Computed values

formula; space group; system; method; remark; result
AtCd4Cl7; P1; -; r²SCAN; -; "G_Hill 2.54 GPa; Young's modulus E in the Hill approximation 6.62 GPa; ω_max(Γ) of the simulation cell 273.5 1/cm; Poisson's ratio (Voigt–Reuss–Hill average) 0.301; vL (polycrystal) 1.547 km s⁻¹; S-wave velocity of the polycrystalline material 0.825 km s⁻¹"
Hg3S2Se; Cc; (010) facet, slab thickness = 19.0 Å; HISS; -; VBM depth below vacuum 6.22 eV
zincblende CSn; F-43m; -; HSE06@PBE; -; "theoretical widest band gap in the vicinity of the Fermi level 1.470 eV; theoretical occupied-unoccupied gap 1.470 eV"
AlBaFSi; P4/nmm; neutral Si monovacancy, 32 atoms/cell; HSE06; doubtful; "M_tot per cell 0.500 μB; maximum local spin moment 0.018 μB"
BaPdSe2; Cmcm; -; WC; -; E_form -1.24 eV per atom
F2MgMn2O8P2; P-1; -; WC; -; maximum local spin moment 3.550 μB
MoN3Y; P21/m; (010) facet, slab thickness = 7.3 Å; r²SCAN; -; theoretical band-gap energy 1.51 eV
CaNbRh; P4/nmm; substitutional Ba impurity at the Ca site, 1/8 substitution; PBEsol; -; ΔE_sub 0.72 eV
CrN3Zr2; Immm; (010) facet, slab thickness = 9.0 Å; r²SCAN; -; "N(E) within ~0.2 eV of EF 0.281 states/eV per atom; maximum local spin moment 3.112 μB"
Ag2S3; Fdd2; (100) facet, slab thickness = 6.0 Å; PBEsol; -; conduction band minimum below the vacuum level 4.74 eV
LaY4Ag; P4/mmm; -; r2SCAN+SOC; -; E_form -0.07 eV per atom
CdHg2Se4Sn; Pmn21; (110) facet, slab thickness = 11.4 Å; MACE-MPA-0 (machine-learned potential); -; surface formation energy 0.05 J/m2
CoFeNiPt; R3m; (11-20) facet, slab thickness = 6.5 Å; r²SCAN; -; E_vac − EF 4.51 eV
Ge2HfSb2Sc; Imma; -; TM; doubtful: it includes the strain energy of another functional's geometry; E_form -0.62 eV per atom
CuGaPt2; I4/mmm; (100) facet, slab thickness = 9.9 Å; r²SCAN; -; E_vac − EF 4.95 eV
InScTe3; Cmc21; -; HSE06; -; "theoretical direct gap Eg,dir 1.264 eV; directionally averaged hole effective mass (harmonic mean) 0.380 m_e"
CuNi2Sn4; R-3m; (10-11) facet, slab thickness = 10.7 Å; HSE06; -; E_vac − EF 4.41 eV
MoTa3; P4/nmm; neutral Ta monovacancy (next to 4 Mo and 10 Ta), 32 atoms/cell; r²SCAN; -; N(E) within ~0.4 eV of EF 1.072 states/eV per atom
AuCuGa2La; P4/nmm; (110) facet, slab thickness = 6.5 Å; SOGGA; -; E_vac − EF 3.75 eV
rhombohedral BiFeO3; -; substitutional Cl impurity at the O site, 1/18 substitution; vdW-DF-cx; doubtful: it includes the strain energy of another functional's geometry; ΔE_sub 2.33 eV
LaCu2Sb2Se2O4; Fmmm; Ag substituting for Cu, 1 in 6; r2SCAN+rVV10; doubtful: the cells may differ in a second way, such as a distortion that only some of them made, so their differences needn't come from the stated change; ΔE_sub 0.23 eV
CuLa3Pt; C2/m; (010) facet, slab thickness = 8.1 Å; HSEsol; -; N(E) within ~0.2 eV of EF 0.718 states/eV per atom
AlC2Nb4P; P-6m2; substitutional Ge impurity at the Al site, 1/4 substitution; PET-OMat-S (machine-learned potential); -; ΔE_sub -0.12 eV
CS2V2; P-3m1; neutral S-on-C antisite defect, 35 atoms/cell; rVV10; -; N(E) within ~0.4 eV of EF 0.502 states/eV per atom